First-principles data

ordered W0.5Mo0.5S0.5Se1.5 (Pm), two-dimensional (2D) nanosheet, 2 layers by r2SCAN+D3(BJ) => calculated E_gap 1.2 eV
Sc4Si3 (I-43d), As_Si defect, 1 in 12 by PBEsol => substitution energy -1.3 eV
ScFeAl2 (P4/mmm), (110) facet, 4.1 Å film by rMS-RPBEl => DOS near E_F (about ±0.2 eV) 0.618 states/eV per atom, largest atomic spin magnetic moment 2.284 Bohr magnetons
BaPtGa (P4/nmm), (100) surface, 6.9 Å film by HSE06 => calculated E_gap 0.0 eV
Ti4CoZn3 (P4/mmm), neutral V_Co defect, 32-atom cell by r2SCAN+rVV10 (remark: doubtful: a missing or small moment may come from starting with too little spin, or none) => DOS near E_F (about ±0.4 eV) 0.833 states/eV per atom
GaNbO4 (Pnc2), (010) surface, 7.0 Å film by r2SCAN => EA 5.7 eV
V5GaAl2 (I4/mmm) by HISS => DOS near E_F (about ±0.2 eV) 0.428 states/eV per atom
La3Ga3Ge (Imm2), (010) facet, 4.4 Å film by PBEsol => DOS near E_F (about ±0.2 eV) 0.792 states/eV per atom